{"formula": "double perovskite Sr2AlTaO6", "case": "neutral strontium vacancy, 40-atom cell, from the pure elements", "xc": "PBEsol", "E_form [eV]": 8.60}
{"formula": "rhombohedral hafnium titanium nitride HfTi3N4", "sg": "R-3m, rhombohedral", "case": "neutral native nitrogen interstitial, 32-atom cell, from the pure elements", "xc": "PBEsol", "E_form [eV]": 4.33}
{"formula": "monoclinic magnesium zinc telluride MgZn2Te3", "sg": "Cm, monoclinic", "case": "neutral tellurium vacancy (site 1 of 6), 36-atom cell, from the pure elements", "xc": "rev-vdW-DF2", "remark": "doubtful: it includes the strain energy of another functional's geometry", "E_form [eV]": 2.88}
{"formula": "rhombohedral lithium iridium rhenium oxide Li2IrReO6", "sg": "R-3, rhombohedral", "case": "neutral rhenium vacancy, 40-atom cell, from the pure elements", "xc": "revTPSS", "remark": "doubtful: it includes the strain energy of another functional's geometry", "E_form [eV]": 7.38}